Calculated properties

Compound & Symmetry & System & Functional & Remark & Result & expt. \\
\hline
rhombohedral NaAlSe$_2$ (sodium aluminum selenide) & R-3m, no. 166 & - & DFT-PBEsol & - & lowest zone-centre optic mode frequency (negative when imaginary) 116.5 cm^-1; relative permittivity ε$_r$ (electronic contribution, averaged over directions) 6.519; polarization-averaged long-wavelength refractive index 2.553; double refraction (n$_e$ − n$_o$) -0.348 & - \\
monoclinic In$_2$TaNbO$_8$ (indium tantalum niobium oxide) & P2, no. 3 & (010) in-plane biaxial strain of -0.75% & DFT-PBEsol & - & cell volume per atom 12.0 Å³ per atom & - \\
rhombohedral GaAl$_3$N$_4$ (gallium aluminum nitride) & R3m, no. 160 & at a pressure of 4 GPa & DFT-PBEsol & - & cell volume per atom 10.5 Å³ per atom & - \\
ZnTiO3 & Pnma & - & OFR2 & - & cell volume per atom 9.9 Å³ per atom & - \\
tetragonal BaO$_2$ & - & +0.75% uniaxial deformation along [001] & DFT-PBEsol & - & lowest zone-centre optic mode frequency (negative when imaginary) 160.4 cm^-1; relative permittivity ε$_r$ (electronic contribution, averaged over directions) 3.659; polarization-averaged long-wavelength refractive index 1.913; double refraction (n$_e$ − n$_o$) 0.053 & unstrained BaO2 (I4/mmm): refractive index 1.775 (at 589 nm, middle principal value) \\
CsMg4Bi3 & P4/mmm & - & vdW-DF3-opt1 & doubtful & effective mass of electrons 0.34 m_e & - \\
trigonal SrPbCu$_2$Sb$_2$ (strontium lead copper antimonide) & P-3m1, no. 164 & - & DFT-PBEsol & - & C33 61.93 GPa; C44 30.27 GPa; ν$_{VRH}$ 0.288; longitudinal sound speed in the polycrystalline material 3.567 km s⁻¹; transverse wave speed c$_T$ in a polycrystalline solid 1.947 km s⁻¹; Debye temperature Θ$_D$ from the average sound velocity 222.5 K & - \\
CoNiCu & P4mm & - & PBEsol+DMFT & - & maximum long-time d-shell magnetic moment in the paramagnetic phase 1.211 μB; instantaneous d-shell moment (maximum over sites) 1.711 μB; quasiparticle mass renormalization 2.983 & - \\
cubic BTaO$_4$ & F-43m, no. 216 & - & DFT-PBEsol & - & effective mass of electrons 0.66 m_e & - \\
orthorhombic TiHfCN & Pmma, no. 51 & - & SCAN & - & formation enthalpy -1.30 eV/atom & - \\
Ca3ZnO4 & Cmmm & -2.4% uniaxial strain along [001], other dimensions held & MACE-MPA-0 (machine-learned potential) & - & energy relative to the unstrained structure 5.228 meV atom⁻¹; σ$_{uniaxial}$ (tensile > 0) -5.482 GPa & - \\
full-Heusler InCo$_2$Fe & - & - & PBEsol+SOC & - & net magnetization 1.28 μ_B/atom & - \\
tetragonal MoSn$_2$ intermetallic & I4/mcm, no. 140 & - & DFT-HSE06 & without LO-TO splitting & ω$_{max}$(Γ) 230 cm^-1 & - \\
rhombohedral CaBaSbBr & R-3m, no. 166 & - & PET-OMat-S (machine-learned potential) & - & formation enthalpy -1.54 eV/atom & - \\
monoclinic Ag$_2$Na$_4$Rb$_2$SO$_3$ & Pm, no. 6 & - & DFT-PBEsol & - & incompressibility 29 GPa & - \\
orthorhombic TaTi$_3$Au$_2$ intermetallic & Amm2, no. 38 & - & DFT-PBEsol & - & density of states within about 0.2 eV of the Fermi energy 0.941 states/eV per atom; Voigt–Reuss–Hill shear modulus 44.97 GPa; VRH-averaged elastic modulus E 123.4 GPa; ν$_{VRH}$ 0.372; longitudinal sound speed in the polycrystalline material 4.301 km s⁻¹; transverse wave speed c$_T$ in a polycrystalline solid 1.940 km s⁻¹ & - \\
trigonal GaB$_2$NP$_2$ & P3m1, no. 156 & - & DFT-PBEsol & without LO-TO splitting & ω$_{max}$(Γ) 919 cm^-1 & - \\
orthorhombic Rb$_2$CuAuC$_4$ (rubidium copper gold carbide) & Pmmm, no. 47 & at a pressure of 1 GPa & DFT-HSE06 & - & cell volume per atom 25.3 Å³ per atom & - \\
monoclinic SnGe$_3$Se$_3$Te & Pm, no. 6 & (001) in-plane biaxial strain of -1.6% & r²SCAN+rVV10 & - & calculated smallest direct gap 0.689 eV & - \\
monoclinic OsRb$_2$O$_2$F$_4$ & C2/m, no. 12 & - & r²SCAN-L & - & formation enthalpy -2.15 eV/atom & - \\
tetragonal Pd$_8$TeS & P-4, no. 81 & - & HSE12 & - & cell volume per atom 15.8 Å³ per atom & - \\
monoclinic ordered In$_{0.75}$Al$_{0.25}$Bi & Pm, #6 & - & MACE-MPA-0 (machine-learned potential) & without LO-TO splitting & ω$_{max}$(Γ) 239 cm^-1 & - \\
hexagonal W$_2$AlC (tungsten aluminum carbide) & P6$_3$/mmc, no. 194 & - & PET-MAD-S 1.6 (machine-learned potential) & - & cell volume per atom 13.2 Å³ per atom & - \\
rhombohedral Sn$_4$STe$_3$ & R-3m, no. 166 & +2% [11-20] uniaxial strain, lateral dimensions fixed & PET-OMAD-S (machine-learned potential) & without LO-TO splitting & ω$_{max}$(Γ) 176 cm^-1 & - \\